We ran r2SCAN+rVV10 on a Cl atom (bonded to Hf, and to Hf of the surface) of intact adsorbed HfCl4 on fluorinated monoclinic HfO<sub>2</sub>(-111) surface (18.3 F/nm²) (θ = 0.76 nm⁻²) (remark: the surface is metastable, as it has a lower form; partly dissociated, with a bond stretched by over 18%; a bond of the surface opens) and found that its bond length Cl-Hf is 2.72 Å, its bond length Cl-Hf (to the surface) is 2.49 Å and its height above the adsorbate-free surface's top heavy atom is 0.5 Å.